Calculated properties

RPBE ΔSCF on r2SCAN+rVV10 geometries predicts that a surface Ti atom (bonded to 5 N, and to F of the adsorbate; 0.1 Å above the adsorbate-free surface's top heavy atom) beside reacted HF (split into F (on Ti) and H (on Ti)) on clean TiN(100) surface (coverage 0.86 × 10¹⁴ cm⁻²) (remark: its lab check passed, but had no case like this; other products may be lower) has a Ti 2p3/2 binding energy shift relative to the substrate peak of 0.83 eV.